Calculated properties

Pt4Pd6LiZn [I4/mmm, #139]
functional: LDA
calculated VBM–CBM gap: 0.0 eV

NiAlSb [F-43m, #216]
functional: r²SCAN
calculated VBM–CBM gap: 0.0 eV